DFT results

* trigonal Al3Cu2Ta3 in P3m1, (11-20) surface plane, slab thickness = 6.5 Å: HSE06 density of states within about 0.2 eV of the Fermi level 0.392 states/eV per atom
* hexagonal Al3Cr in P63/mmc, (0001) surface plane, slab thickness = 4.5 Å: WC (remark: doubtful: it includes the strain energy of another functional's geometry) surface energy 1.3 J/m2
* Rb4SSe in R-3m, (11-20) surface, 11.0 Å film: PBEsol+D3(BJ) electron affinity 1.7 eV
* Ti2Sn3SSe9 in Cm, sheet, 1 layer: r2SCAN+D3(BJ) density of states within about 0.2 eV of the Fermi level 0.195 states/eV per atom
* cubic InMgLi2 in Fm-3m, (110) surface plane, slab thickness = 9.4 Å: rMS-RPBEl (remark: doubtful: it includes the strain energy of another functional's geometry) surface energy 0.6 J/m2
* tetragonal Sn4CdTe5 in I4, (110) surface plane, slab thickness = 20.9 Å: HSE06 (remark: doubtful: it includes the strain energy of another functional's geometry) surface energy 0.2 J/m2
* cubic TlNaFr2F6 in Fm-3m, neutral V_Tl center, 40-atom host supercell: r2SCAN+D4 (remark: doubtful: the cell's symmetry or starting geometry may have kept it from a lower structure) largest spin moment on one atom 0.356 μB
* monoclinic Sn3ZrSe8 in P2/m: rVV10 (remark: doubtful: it relaxed to a cell whose proportions differ from the given one's by over 8%; without LO-TO splitting) top optical phonon 223 cm-1